formula  symmetry  case  functional  remark  result
a Si vacancy near the interface of SiO2 on Si(001) (model 3)  -  2.1 Å into the Si from interface 1, at a site bonded to 4 Si  HSE06  one site in one model; the defect moves or rebonds away from this site; its rebonding leaves an atom further out short of a bond; this method missed its lab check  isotropic Si-29 hyperfine coupling constant of the atom with the largest spin density, charge state -1 -474.7 MHz
gas-phase dissociation CoH(iPr-amd)⁺ → CoH⁺ + iPr-amd  -  iPr-amd: N,N'-diisopropylacetamidinato  ωB97M-V//ωB97X-D3(BJ)  not checked against measurements; a ground state's spin is unsure  E$_{diss}$ at 0 K 4.29 eV
loss of one I atom from adsorbed SiI$_2$ to the surface, forming SiI* and I*, on Si-terminated Mo$_5$Si$_3$(110)  -  -  optB88-vdW//rev-vdW-DF2  the same calculation in rev-vdW-DF2 missed its lab check  forward barrier E$_a$,fwd, referenced to the adsorbed reactant 0.32 eV; apparent activation energy relative to the gas-phase reactant -2.49 eV
Si DB with Si_2O backbonding near the HfO$_2$/Si(001) interface  -  0.4 Å into the Si from interface 1, the upper (001) face of Si against HfO2, total charge 0, reaction: Si• + NH3 → Si-NH2 + H  HISS  one path at one site in one model; the bonds that change differ from those named; the released atom ends up bonded, not free; not checked against measurements  E$_{TS}$ − E(DB⁰) − E(NH$_3$, gas) 0.94 eV
gaseous InCl2(NiPr2)  -  name: dichloro(diisopropylamido)indium  G0W0@ωB97X-D3(BJ)//ωB97X-D3(BJ)  not checked against measurements  electron binding energy of occupied level 14, numbered downward from the highest with degenerate levels taken together 14.5 eV; electron binding energy of occupied level 15, numbered downward from the highest with degenerate levels taken together 15.0 eV; electron binding energy of occupied level 16, numbered downward from the highest with degenerate levels taken together 15.4 eV; electron binding energy of occupied level 17, numbered downward from the highest with degenerate levels taken together 16.1 eV; electron binding energy of occupied level 18, numbered downward from the highest with degenerate levels taken together 16.6 eV; electron binding energy of occupied level 19, numbered downward from the highest with degenerate levels taken together 19.0 eV
HCOOH on Mo(321) precovered with 1.2 ethylbenzene molecules per nm²  -  1.67 nm² cell, PhEt: ethylbenzene  rev-vdW-DF2  -  d$_{min}$(O–Mo), adsorbate O to surface Mo 2.02 Å; d$_{min}$(C–Mo), adsorbate C to surface Mo 2.29 Å; largest O-C bond length inside the adsorbate 1.46 Å; C–H bond length in the adsorbate 1.10 Å; O–H bond length in the adsorbate 0.99 Å
Ru(CO)$_3$⁺ + NH$_3$ + 2e⁻ channel in electron ionization of gas-phase Ru(CO)$_3$(NH$_3$)  -  -  CCSD(T)//ωB97X-D3(BJ)  not checked against measurements; some of this molecule's thresholds have a large triples correction  thermochemical onset at 0 K 9.03 eV
Ti-doped wurtzite ZnO with Ti on 4.17% of cation sites and charge-compensating vacancies on 4.17% of cation sites  -  stress-free, single Zn$_{44}$Ti$_2$O$_{48}$ special quasirandom structure, collective polarization reversal through the hexagonal-BN-like intermediate  r2SCAN+rVV10  -  cell volume per cation at the saddle point 22.38 Å3; axial ratio c/a at the transition state 1.302; theoretical bandgap energy (at the transition state) 1.58 eV
reaction H2O2* → 2 OH* on Ir(111) precovered with 1.9 (MeCp) per nm²  -  A = 1.61 nm²  harmonic transition-state theory on rev-vdW-DF2  this method missed its lab check on clean surfaces' barriers; any barrier to entering the layer is left out; no saddle was found on the path  log10 of the reactive sticking probability at 300 °C, assuming no blocking by the layer 0.0
hydroxylated monoclinic HfO2(-111), with 2.3 terminal OH, 2.3 bridging OH and 2.3 H2O per nm²  -  surface O atom (bonded to H and Hf, and to Mo of the adsorbate; accepting an H bond from O; level with the adsorbate-free surface's top heavy atom) beside intact adsorbed MoO2Cl2, coverage 0.76 per nm²  r2SCAN on r2SCAN+rVV10 geometries  a bond of the surface opens  net Bader charge of the oxygen atom in the ground state -1.30 e; final-state partial charge on O from Bader analysis, including the charge of the core hole -1.00 e
gas-phase formation of Hf(PH$_2$)F$_3$ and HF from HfF$_4$ and PH$_3$ by protonolysis  -  -  PBE0-D3(BJ)//ωB97X-D3(BJ)  the same calculation in ωB97M-V missed its lab check on transition metals' reaction enthalpies  ΔH$_{rxn}$ at 298 K 155.0 kJ mol⁻¹
In/1H-MoS$_2$ free-standing monolayer with a four-S vacancy cluster made of two adjacent empty columns (one In atom)  -  relaxed adsorption geometry  r2SCAN+rVV10  -  closest In–S distance 3.15 Å
reaction MoH2Cp2(g) + Si2H6(g) → MoSi2(s) + 2 CpH(g) + 3 H2(g)  -  -  ωB97M(2) with measured sublimation enthalpies and rev-vdW-DF2's formation energy of the solid  the same calculation in ωB97M-V missed its lab check  enthalpy of reaction at 298 K -1.72 eV
GeO$_2$ glass  -  one triplet O2 molecule, at one cell's bottleneck, in a ring of 8 Ge and 8 O atoms, centred 2.1 Å from the nearest atom of the undisturbed glass, closest contact O to O 2.54 Å  rev-vdW-DF2 on r2SCAN+rVV10 geometries  not checked against measurements; a learned potential made the glass; the search can miss sites where the gas takes an electron or reacts  energy barrier for permeation from the gas phase to the highest saddle point on the most favourable path through the glass 0.56 eV; diffusion barrier (highest point on the lowest-barrier path through the glass, relative to the lowest-energy site) 0.80 eV
alpha-quartz SiO2  P3221  Pb on Si's site, charge -1, spin 1/2, about C1 symmetry, nucleus: Si with 4 O at 1.57 to 1.63 Å, 3.39 Å from the atom with the most spin  PBEsol on HSE06 geometries  -  site spin magnetisation (Voronoi-cell integration) 0.005 electrons
rutile SnO$_2$  -  zinc-on-tin substitution, charge +1, spin 3/2, about Cs symmetry, nucleus: Sn with 6 O at 2.00 to 2.16 Å, 2.16 Å from the atom with the most spin, mean of 2 alike  HSE06  a lower, rearranged state exists  site spin magnetisation (Voronoi-cell integration) -0.006 electrons; site-projected net spin of s character (PAW sphere) -0.004 electrons; spin-up minus spin-down p occupation in the atom's PAW sphere -0.007 electrons; d-orbital spin population in the atom's PAW sphere -0.002 electrons; f-orbital spin population in the atom's PAW sphere 0.001 electrons
Pt  Fm$\bar{3}$m  (3 $\bar{1}$ 1) face, non-reconstructed, misoriented from the (100) plane  r2SCAN+rVV10 on rescaled PBEsol geometries  not checked against measurements  surface energy σ 2.35 J/m2
amorphous indium gallium zinc oxide with an atomic ratio of In:Ga:Zn = 2:1:3  -  O atom (neighbours Zn at 1.90 Å (which has 4 O), Zn at 1.97 Å (4 O), Zn at 1.99 Å (4 O), In at 2.17 Å (5 O); 2.78 Å from the defect) at an O vacancy holding one H (charge -1; as H on metal; the missing O was bonded to 1 In, 1 Ga and 1 Zn; nearest metals Zn at 1.7 Å, Ga at 1.7 Å, In at 2.3 Å, In at 2.8 Å and Zn at 3.2 Å)  HSE06 on r2SCAN geometries  such values missed their lab check; a learned potential made the glass; it may ionize in a larger cell; metals trap two of the electrons, and in HSE06 such forms are almost never as stable as charge +1; the sign means little, as η is near 1  ¹⁷O QCC (C_Q) -1.87 MHz; EFG asymmetry parameter η 0.97
dissociation of adsorbed CH$_3$CH(CH$_3$)OH into adsorbed CH$_3$C(CH$_3$)OH and H on the Ru(0001) surface precovered with 1.9 MeCp ligands per nm²  -  A = 1.59 nm²  RPBE//rev-vdW-DF2  the clean surface's cell may differ in width  difference in gas-referenced transition-state energy between the covered and clean surfaces (covered − clean) 0.37 eV
wurtzite AlN  -  complex formed by a hafnium-on-aluminum substitution and a missing nitrogen atom, lowest formation energy configuration for each q  r2SCAN  not checked against measurements  lowest principal value of the force dipole tensor at defect charge q = +1, Fermi level at the top of the valence band (positive when it dilates the crystal) 2.8 eV; intermediate principal value of the elastic dipole tensor (positive = expansive) for charge state +1, Fermi level at the VBM 8.6 eV; highest elastic dipole principal value for the defect with charge +1, Fermi level at the top of the valence band (expansion positive) 9.7 eV
gaseous GeMe(vinyl)  -  name: methyl(vinyl)germanium  G0W0@ωB97X-D3(BJ)//ωB97X-D3(BJ)  -  electron binding energy of occupied level 7, numbered downward from the highest with degenerate levels taken together 19.0 eV
amorphous InGaZnO$_4$ surface with 6.9 OH groups per nm²  -  band of the symmetric Zn-O stretch of O bonded to Al and two Zn (mixed with the Zn-O stretch of OH bonded to two Zn; In-O stretch of OH bonded to Al and In; one mode per cell) at the reacting site after the step O-AlCl2* + H2O → O-AlCl(OH)* + HCl (earlier: AlCl3 monomer binds at O-H and loses Cl as HCl), simulation cell of 1.2 nm²  rev-vdW-DF2  such values missed their lab check in r2SCAN+rVV10; one small patch, and a learned potential made the glass; the product may have lower forms; less sure, as it couples to atoms that were held  harmonic frequency ω 427 cm⁻¹
free-standing Hf$_{0.5}$Zr$_{0.5}$O$_2$ slab (parent phase: polar orthorhombic Pca21, orientation: (100), cation layers: 4)  -  polar direction c, Hf/Zr/Hf/Zr plane sequence, each surface loses 2 O per 26 Å² cell and gains 2 F per O lost  r2SCAN on r2SCAN+rVV10 geometries  not checked against measurements; the bare film is only metastable  reaction energy relative to the bare film per O replaced by 2 F, consuming HF and releasing H$_2$O (negative if favorable) -2.224 eV
reaction Ti(N(CH3)2)3(Cp)* → Ti(N(CH3)2)3* + (Cp)* on Si-terminated C54-TiSi2(111) precovered with 7.7 CH3 per nm²  -  A = 1.82 nm²  rev-vdW-DF2  this method missed its lab check on clean surfaces' barriers; the surface itself rearranges; an adsorbed state may be short-lived; only an estimate, as no saddle converged  forward barrier E$_a$,fwd, referenced to the adsorbed reactant 2.16 eV
α-Al$_2$O$_3$  R$\bar{3}$c  complex formed by a calcium-on-aluminum substitution and a germanium-on-aluminum substitution, charge +1, spin 1/2, about C1 symmetry, nucleus: Al with 6 O at 1.80 to 2.18 Å, 2.18 Å from the atom with the most spin  r2SCAN on HSE06 geometries  the isotropic part lacks core polarization  isotropic component of the aluminum-27 hyperfine interaction -18.1 MHz; ²⁷Al anisotropic hyperfine constant b (A∥ = a + 2b) 0.33 MHz
wurtzite ZnO  P6$_3$mc  phosphorus-on-oxygen substitution, spin magnetic moments of 1 and 0 μB in charge states +2 and +1, respectively  HSE06 + one-dimensional multiphonon theory  one charge is never the lowest (negative U); other routes probably dominate; such values missed their lab check badly, and real capture can be far faster  direct multiphonon-emission cross section for conduction-band electron capture at room temperature, q = +2 6.6e-17 cm²; direct multiphonon-emission cross section for conduction-band electron capture at 150 K, q = +2 4.9e-17 cm²; direct multiphonon-emission cross section for conduction-band electron capture at 450 K, q = +2 8.4e-17 cm²; electron capture coefficient C$_n$ at room temperature by direct multiphonon capture, initial charge state +2 1.5e-09 cm³/s; E$_a$ of the electron capture cross section around 300 K, defect initially in charge state +2 0.02 eV
vapor-phase conversion of GeCl$_4$ and BBr$_3$ into GeBrCl$_3$ and BBr$_2$Cl by exchange of ligands  -  -  ωB97M-V//ωB97X-D3(BJ)  not checked against measurements  enthalpic barrier at 298 K from infinitely separated reactants along the singlet reaction path 101.3 kJ mol⁻¹
Sb$_2$Te$_3$  -  primary knock-on tellurium atom, tetradymite, CN = 3 (Sb), 140-atom cell, T = 0 K, r2SCAN+rVV10 cell parameters, knock-on direction ≈3° off [000$\bar{1}$] and 121° off the line to a bonded neighbour, straight path missing the Sb atom 4.8 Å ahead by 2.2 Å, E$_{PKA}$ = 10.9 eV, single trajectory  r2SCAN molecular dynamics  -  kinetic energy of the primary knock-on atom at 78.57 fs 3.69 eV; kinetic energy of the primary knock-on atom at 121.07 fs 2.12 eV; kinetic energy of the primary knock-on atom at 179.05 fs 0.23 eV; kinetic energy of the primary knock-on atom at 261.55 fs 0.05 eV; kinetic energy of the primary knock-on atom at 396.55 fs 0.23 eV; kinetic energy of the primary knock-on atom at 591.55 fs 0.21 eV
RhSi  Pnma  iron interstitial  RPBE on r2SCAN geometries  not checked against measurements  dissolution energy of Fe, referenced to bulk Fe 2.00 eV
a shorted capacitor of polar (Pca21) ZrO2 (001) between Ti-ended TiN(111) electrodes  -  8 cation planes thick, rock-salt TiN strained to fit the film, abrupt single-domain model, polarization counted from cubic fluorite, with 1/2 H added for each outermost cation at its top interface, polarized away from the top interface  r2SCAN+rVV10  not checked against measurements; a band edge is near the Fermi level in r2SCAN+rVV10, so carriers may spill into the film  electric field across the film thickness (negative when opposing the polarisation) -2.6 MV/cm
a Ge dangling bond (backed by three Ge) near the interface of HfO2 on Ge(001)  -  0.7 Å into the Ge from interface 2, the lower (001) face of Ge against HfO2, total charge 0, reaction: among the atoms of Ge• + HCl, a step that breaks Ge-Ge, Hf-O and O-H and forms Ge-H and Hf-Cl  HISS  one path at one site in one model; an end point may not be fully relaxed; the path dips below its end; the products have a lower arrangement; not checked against measurements  relative energy of the final state (zero: separated neutral dangling bond and HCl gas molecule) 0.72 eV
clean Cu$_2$O(111)  -  surface Cu atom (bonded to O, and to N of the adsorbate; 0.3 Å below the adsorbate-free surface's top heavy atom) beside intact adsorbed SiMe2(NMe2)2, adsorbed at a surface density of 0.81 × 10¹⁴ per cm²  PBEsol ΔSCF on r2SCAN+rVV10 geometries  its lab check passed, but had no case like this; another termination may be more stable; the surface is metastable, as it has a lower form; less sure for a transition metal in a compound  Cu 2p3/2 binding energy shift relative to the substrate peak 0.29 eV